amorphous In-Ga-Zn oxide (In:Ga:Zn = 2:2:1), O atom (bonded to 1 In and 2 Ga; 3.57 Å from the defect) at interstitial H (charge -1; as a hydroxyl; nearest metals Ga at 2.4 Å, Zn at 2.4 Å, Ga at 2.6 Å, In at 2.8 Å and Zn at 2.9 Å)
functional: r2SCAN meta-GGA
remark: not checked against measurements; a learned potential made the glass; it may ionize in a larger cell; metals trap two of the electrons, and in HSE06 such forms are almost never as stable as charge +1; without the cell's charged background, about 0.2 eV higher per unit of positive charge; with the core hole its sign may differ
O 1s binding energy shift without final-state effects, relative to the O average in the defect-free film: -0.35 eV
initial-state chemical shift of the O 1s XPS binding energy from the same atom's defect-free value: -0.33 eV

SiO adsorbed on Si-terminated IrSi(011) (axes b < a < c)
functional: rev-vdW-DF2
shortest O–Si bond length between adsorbate and surface: 1.71 Å
shortest Si–Ir bond length between adsorbate and surface: 2.37 Å
shortest Si-Si bond length at the adsorbate/surface interface: 2.62 Å
d(O–Si) in the adsorbate: 1.69 Å

interstitial chlorine in amorphous indium zinc oxide (In:Zn = 1:1), at a site where it rests at charge -1 as a chloride ion, with Cl bonded to In at 2.51 Å, Zn at 2.57 Å, Zn at 2.69 Å, Zn at 2.75 Å, Fermi level at the conduction band minimum, against ½Cl2
functional: HSE06 hybrid DFT
remark: a learned potential made the glass; not checked against measurements; one site in one model
formation energy of the defect in the -1 charge state: 0.12 eV

TiIrGe [Pnma], r2SCAN structure, axes b < a < c
functional: r2SCAN meta-GGA
G/A (ballistic) across (001): 0.512 ×10¹⁵ S/m²
G/A (ballistic) across (100): 0.377 ×10¹⁵ S/m²
G/A (ballistic) across (010): 0.415 ×10¹⁵ S/m²
G/A (ballistic) across (110): 0.392 ×10¹⁵ S/m²
G/A (ballistic) across (101): 0.451 ×10¹⁵ S/m²
G/A (ballistic) across (011): 0.454 ×10¹⁵ S/m²

monoclinic (P21/c) ZrO2 with Ce on 12.5% of the cation sites, clamped to the polar phase's (001) plane at +2% biaxial strain, in its own lowest orientation, one quasi-random Zr28Ce4O64 cell
functional: r2SCAN+rVV10
theoretical density: 5.923 g/cm³
effective polar phonon frequency ω_eff: 329 1/cm

Pt (111), bare, MoO2Cl2 adsorbed on a full inhibitor layer of bis(dimethylamino)dimethylsilane (bound by SiMe2(NMe2)2 → SiC6H17N2* + ½ H2; 1.2 per nm²), in-plane cell area 1.67 nm², pressure of the gas 10 Pa
functional: transition-state theory on optB88-vdW//r2SCAN+rVV10
remark: not checked against measurements; with estimated vibrations
log10 θeq of the intact molecule at 400 °C, neglecting reactions: -3.4

alpha-quartz silica, defect pair of the O vacancy and Ge on the Si site (V_O–Ge_Si), charge +1, spin 1/2, about C1 symmetry, nucleus: Si with 4 O at 1.58 to 1.81 Å, part of the defect, 4.37 Å from the atom with the most spin
functional: HSE06 hybrid DFT
remark: this charge is never the stable one; the isotropic part lacks core polarization
Si-29 contact hyperfine constant: 0.15 MHz
²⁹Si anisotropic hyperfine parameter b (with A∥ = a + 2b): -0.26 MHz

amorphous InGaZnO4 of low density (5.24 g/cm³), In atom (bonded to 6 O; to 5 O without the defect; 2.57 Å from the defect) at an O vacancy holding two H (charge +2; as one H on metal and a hydroxyl; the missing O was bonded to 2 Ga and 1 Zn; nearest metals Ga at 1.9 Å, Ga at 1.9 Å, Zn at 2.6 Å, In at 3.6 Å and Ga at 3.8 Å)
functional: LAK on r2SCAN geometries
remark: such values missed their lab check, which had only other elements; a learned potential made the glass; the sign means little, as η is near 1
nuclear quadrupole interaction constant C_Q(¹¹⁵In): 298 MHz

HfO2 with the monoclinic P21/c crystal structure, film constrained in plane to the (001) net of the polar phase, biaxially strained by -2%, in its own energetically favored orientation
functional: r2SCAN+rVV10
average Bader charge of Hf: 2.71 e
average Bader charge of O: -1.36 e

reaction [SnF(H2O)3]⁺(aq) ⇌ [SnF(OH)(H2O)2](aq) + H⁺(aq)
functional: LC-ωPBE-D3(BJ)/SMD//B3LYP-D4 with no outer waters and a literature proton hydration energy
remark: the same calculation in ωB97M-V/SMD missed its lab check; the method's mean absolute error on like measurements is 4.1 log units
pKa (25 °C): 3.9

gaseous Bi(CF3)Cl2
functional: PBE0-D3(BJ)
coordination bond length Bi-C, central atom to ligand: 2.325 Å
coordination bond length Bi-Cl, central atom to ligand: 2.420 Å
IAO partial charge of the central Bi atom: 1.00 e
net Bader charge on the Bi center: 1.41 e

Cl-terminated Si0.5Ge0.5(100)-(2×1) (one Cl per dimer atom), surface Ge atom (bonded to Cl, 2 Si and Ge; 2.1 Å below the surface's top heavy atom; one of 2 alike)
functional: HSE06 ΔSCF on r2SCAN+rVV10 geometries
remark: one random arrangement of the alloy; a 3p hole stands in for the 3d one
germanium 3d5/2 ionisation energy referred to the vacuum level and calibrated against one measured line: 35.67 eV
XPS chemical shift of Ge 3d5/2 from the substrate component: 0.56 eV